First-principles data

When Sc₃In₂GaN₆ (space group P3m1) is calculated with vdW-DF2 (remark: doubtful: it includes the strain energy of another functional's geometry), the ΔH_f is -1.04 eV/atom.

When Ag₃BiSe₄ (space group C2/m) is calculated with HSE06 hybrid DFT, the ΔH_f is -0.14 eV/atom.

We ran HSE06 hybrid DFT on InGa₂Al₃P₆ (space group P3m1) and found that its ΔH_f is -0.56 eV/atom.

We ran N12 on YTi₂InC (space group P4/mmm) and found that its ΔH_f is -0.43 eV/atom.

We ran optB88-vdW on TaIrCu (space group Cmcm) (remark: doubtful: it includes the strain energy of another functional's geometry) and found that its ΔH_f is -0.41 eV/atom.

We ran HSE06 hybrid DFT on Hf4CuZnN2 (space group P-6m2) and found that its ΔH_f is -0.91 eV/atom.

We ran r2SCAN meta-GGA on Cu₂CoSiS₄ (space group Pc) (remark: not the ground state) and found that its ΔH_f is -0.59 eV/atom.

When HfZrPdZn (space group P4mm) is calculated with optB88-vdW, the ΔH_f is -0.44 eV/atom.

When TaW₂MoAs₄ (space group Amm2) is calculated with DFT-LDA, the ΔH_f is -0.22 eV/atom.

We ran optB88-vdW on GaAl₃P₃Sb (space group Cm) (remark: doubtful: it includes the strain energy of another functional's geometry) and found that its ΔH_f is -0.47 eV/atom.

When Mo₂TiS₅Se (space group Cm) is calculated with vdW-DF-cx (remark: doubtful: it includes the strain energy of another functional's geometry), the ΔH_f is -1.10 eV/atom.

When SrGa2 (space group I41/amd) is calculated with SevenNet-0 (machine-learned potential), the ΔH_f is -0.49 eV/atom.